DFT results

Al2RhRu3Ti2 [#123], manganese substitutional on rhodium, 1 in 4
functional: PBEsol
electronic density of states near the Fermi level (within about 0.4 eV): 0.482 states/eV per atom